DFT results

formula & space group & system & functional & remark & direction-averaged hole mass mh (harmonic mean) [m0] \\
\hline
monoclinic Cs₂H₂Te & #15 & +2% (010) biaxial strain & MS-PBEl & doubtful & 2.590 \\